First-principles data

DFT (PBEsol) predicts that antipolar orthorhombic (Pbca) HfO2 (clamped to the polar phase's (001) plane at -3% biaxial strain, in its own lowest orientation) (remark: not checked against measurements) has a smallest pseudocubic lattice constant of 4.867 Å, a second-longest pseudocubic lattice parameter of 5.071 Å and a largest pseudocubic lattice parameter of 5.260 Å. r²SCAN+rVV10 gives monoclinic (P21/c) Hf0.5Zr0.5O2 with Gd on 6.25% and Si on 3.12% of cation sites and compensating vacancies on 1.56% of O sites (stress-free, Zr15Hf14Gd2SiO63 SQS supercell, one configuration) (remark: not checked against measurements) a smallest pseudocubic lattice constant of 5.152 Å, a second-longest pseudocubic lattice parameter of 5.203 Å and a largest pseudocubic lattice parameter of 5.325 Å. HSE06 hybrid DFT predicts that tetragonal P42/nmc ZrO2 with Si and Sn substituting 6.25% and 6.25% of the cations, respectively (stress-free, Zr28Si2Sn2O64 SQS supercell, one configuration) (remark: not checked against measurements; the tetragonal cell is distorted, and is tetragonal only on average) has a smallest pseudocubic lattice constant of 5.046 Å, a second-longest pseudocubic lattice parameter of 5.060 Å and a largest pseudocubic lattice parameter of 5.264 Å. r²SCAN+rVV10 gives Hf0.5Zr0.5O2 with the monoclinic P21/c structure and dual cation substitution by Gd (12.5%) and Ta (12.5%) (stress-free, Hf12Zr12Gd4Ta4O64 SQS supercell, one configuration) (remark: not checked against measurements) a smallest pseudocubic lattice constant of 5.125 Å, a second-longest pseudocubic lattice parameter of 5.246 Å and a largest pseudocubic lattice parameter of 5.274 Å. r2SCAN meta-GGA gives m-HfO2 (P21/c) with 12.5 cat.% Ce filling consecutive cation layers one by one along the polar phase's a axis (supercell of Hf28Ce4O64, σij = 0 for all components) a smallest pseudocubic lattice constant of 5.174 Å, a second-longest pseudocubic lattice parameter of 5.222 Å and a largest pseudocubic lattice parameter of 5.339 Å. DFT-LDA gives monoclinic (P21/c) HfO2 with Y on 3.12% of the cation sites and Nb on 3.12% of the cation sites (stress-free, one quasi-random Hf30YNbO64 cell) (remark: not checked against measurements) a smallest pseudocubic lattice constant of 5.053 Å, a second-longest pseudocubic lattice parameter of 5.147 Å and a largest pseudocubic lattice parameter of 5.215 Å. r²SCAN+rVV10 gives antipolar orthorhombic (Pbca) HfO2 with Ca on 3.12% of the cation sites and compensating vacancies on 1.56% of the O sites (clamped to the polar phase's (001) plane at -1% biaxial strain, in its own lowest orientation, one quasi-random Hf31CaO63 cell) (remark: not checked against measurements) a smallest pseudocubic lattice constant of 4.971 Å, a second-longest pseudocubic lattice parameter of 5.092 Å and a largest pseudocubic lattice parameter of 5.183 Å. r²SCAN+rVV10 predicts that ZrO2 in the tetragonal P42/nmc structure with Fe replacing 18.8% of the cations, charge-balanced by vacancies on 4.69% of the O sites (stress-free, Zr26Fe6O61 SQS supercell, one configuration) (remark: not checked against measurements; the tetragonal cell is distorted, and is tetragonal only on average; an electronic state is unsure) has a smallest pseudocubic lattice constant of 5.053 Å, a second-longest pseudocubic lattice parameter of 5.074 Å and a largest pseudocubic lattice parameter of 5.144 Å. DFT-LDA gives HfO2 in the tetragonal P42/nmc structure with Mg replacing 3.12% of the cations, charge-balanced by vacancies on 1.56% of the O sites (coherent with the (111) plane of the polar phase at -1% biaxial strain, in its own most stable orientation, one SQS supercell (Hf31MgO63)) (remark: not checked against measurements; the tetragonal cell is distorted, and is tetragonal only on average) a smallest pseudocubic lattice constant of 5.028 Å, a second-longest pseudocubic lattice parameter of 5.029 Å and a largest pseudocubic lattice parameter of 5.072 Å. r2SCAN meta-GGA predicts that monoclinic (P21/c) HfO2 with La on 9.38% of the cation sites and P on 9.38% of the cation sites (stress-free, one quasi-random Hf26La3P3O64 cell) (remark: not checked against measurements) has a smallest pseudocubic lattice constant of 5.142 Å, a second-longest pseudocubic lattice parameter of 5.259 Å and a largest pseudocubic lattice parameter of 5.390 Å. r²SCAN+rVV10 predicts that the nonpolar orthorhombic Pbcn polymorph of HfO2 at an Ge cation fraction of 37.5% (stress-free, Hf20Ge12O64 SQS supercell, one configuration) (remark: not checked against measurements) has a smallest pseudocubic lattice constant of 4.795 Å, a second-longest pseudocubic lattice parameter of 4.969 Å and a largest pseudocubic lattice parameter of 5.405 Å. r²SCAN+rVV10 predicts that HfO2 in the orthorhombic Pbcn structure with 6.25% Al and 6.25% Nb substitution on the cation sublattice (stress-free, Hf28Al2Nb2O64 SQS supercell, one configuration) (remark: not checked against measurements) has a smallest pseudocubic lattice constant of 4.869 Å, a second-longest pseudocubic lattice parameter of 5.159 Å and a largest pseudocubic lattice parameter of 5.669 Å. r²SCAN+rVV10 predicts that the antipolar Pbca phase of ZrO2 with In and Nb substituted on 3.12% and 3.12% of the cation sites, respectively (stress-free, Zr30InNbO64 SQS supercell, one configuration) (remark: not checked against measurements) has a smallest pseudocubic lattice constant of 5.029 Å, a second-longest pseudocubic lattice parameter of 5.082 Å and a largest pseudocubic lattice parameter of 5.256 Å. r²SCAN+rVV10 predicts that polar o-ZrO2 with 6.25% of the cations replaced by Si (coherent with the (111) plane of the polar phase at -2% biaxial strain, in its own most stable orientation, one SQS supercell (Zr30Si2O64)) (remark: not checked against measurements; the best-oriented polar phase is strongly distorted) has a smallest pseudocubic lattice constant of 5.016 Å, a second-longest pseudocubic lattice parameter of 5.038 Å and a largest pseudocubic lattice parameter of 5.264 Å. r2SCAN meta-GGA predicts that the nonpolar Pbcn phase of Hf0.5Zr0.5O2 with 6.25% cation-site Ga and 3.12% anion-site F substitution (stress-free, Hf15Zr15Ga2O62F2 SQS supercell, one configuration) (remark: not checked against measurements) has a smallest pseudocubic lattice constant of 4.931 Å, a second-longest pseudocubic lattice parameter of 5.208 Å and a largest pseudocubic lattice parameter of 5.713 Å. r2SCAN meta-GGA predicts that tetragonal (P42/nmc) HfO2 with Sc on 3.12% of the cation sites and F on 1.56% of the anion sites (stress-free, one quasi-random Hf31ScO63F cell) (remark: not checked against measurements; the tetragonal cell has distorted in this method) has a smallest pseudocubic lattice constant of 5.067 Å, a second-longest pseudocubic lattice parameter of 5.091 Å and a largest pseudocubic lattice parameter of 5.209 Å.